When a Zn atom (bonded to 4 O; 3.47 Å from the defect) at interstitial H (charge -1; as H on metal; nearest metals Zn at 1.7 Å, In at 1.9 Å, In at 3.4 Å, Zn at 3.5 Å and Ga at 3.5 Å) in InGaZnO4 in a low-density amorphous state at 4.75 g/cm³ is calculated with LAK on r²SCAN geometries (remark: such values missed their lab check; a learned potential made the glass; usually not the lowest form at this charge; includes a lasting rearrangement of the glass), the ⁶⁷Zn quadrupolar coupling constant C_Q is 18.4 MHz.